DFT results

When a substitutional bismuth impurity at the gallium site in wurtzite gallium mononitride (+2 charge state, 1 × 10²⁰ defects per cm³, at 300 K within the relaxation time approximation, excluding scattering by free carriers) is calculated with HSE06 (partly with r2SCAN force constants) + T-matrix and Boltzmann transport (remark: the same calculation in r2SCAN missed its lab check on dopants that give free carriers; the defect's scattering is probably a little low; from a small supercell, whose images affect the defect strongly), the phonon frequency (below which 50% of the heat is carried) is 1.9 THz and the phonon mean free path (below which 50% of the heat is carried) is 530 nm.
When a Ge dangling bond (backed by two Si and one Ge) with N in place of the Ge near the interface of SiO2 on relaxed Si0.25Ge0.75(001) (located in Si0.25Ge0.75, interface 1 at a distance of 1.4 Å) is calculated with DFT-HSE06 (remark: one site in one model; shallow levels aren't counted), the stable charge across the gap of Si0.25Ge0.75 is 0.00 e.
We ran PBEsol on r2SCAN geometries on niobium hopping between interstitial positions in molybdenum monophosphide (space group P-6m2) (remark: not checked against measurements) and found that its migration barrier (within the (001) plane) is 1.32 eV, its migration barrier (in all three dimensions) is 1.68 eV, its solution energy at the highest saddle (against bulk Nb) is 8.11 eV, its energy of the true interstitial above the lowest form, where it takes a host atom's site is 0.42 eV and its migration barrier as a true interstitial, never resting on a host atom's site is 0.90 eV.
We ran transition-state theory on r2SCAN+rVV10 with PBEsol's prefactor on an isolated Pd adatom at the B-type step (triangular microfacet) on Pt(111) (remark: this method missed its lab check on barriers; the slab's magnetism may be an artefact) and found that its rate per path of descending the step by a hop (25 °C) is 18 s⁻¹, its rate per path of descending the step by a hop (100 °C) is 3100 s⁻¹, its rate per path of descending the step by a hop (250 °C) is 1.1e+06 s⁻¹ and its rate per path of descending the step by a hop (400 °C) is 2.8e+07 s⁻¹.